Simulation summary

Within PW91, monoclinic TaInO₄ is found to have an energy of formation of -2.39 eV/atom.
the GaAgTe₂(110) surface in I4̄2d (4.4 Å film) was studied in PBE (remark: doubtful: it includes the strain energy of another functional's geometry), where its surface energy equals 0.18 J/m2.
Within HSE06, Al₄Sb₃P in P4̄3m is found to have a calculated widest gap near the Fermi level of 1.527 eV and a calculated gap between filled and empty levels of 1.527 eV.
Within LDA, the SnCdTe₃(112̄0) surface in R3m (8.7 Å film) is found to have an ionization energy of 5.00 eV.
Within MACE-MPA-0 (machine-learned potential), a neutral vacancy on the Al sublattice (VAl) (site 2 of 2) in Al₄PbBaTe₈ in P422 (28-atom cell, from the pure elements) is found to have a defect formation energy of 2.68 eV.
Within MACE-MPA-0 (machine-learned potential), Sc4InGa in P-6m2 is found to have an elastic constant C44 of 51.09 GPa.
MoW₂Nb in P2/m (under +1% of biaxial strain in the (001) plane (on the ordered crystal's own axes)) was studied in PBE, where its density of states within about 0.4 eV of the Fermi level equals 0.453 states/eV per atom.
Within PBEsol, the (11-20) surface of SnSi2Ge3 in P3m1 (4.1 Å film, hydrogen-capped) is found to have an ionization energy of 4.95 eV.